Crystal  System  Method  Structural deformation energy of the sheet [eV]
single Na atom on free-standing ML h-BN with an B-rich 5-7 tilt grain boundary (B-B bonds, misorientation 21.8°)  saddle-point geometry for through-sheet diffusion  r2SCAN+rVV10  7.64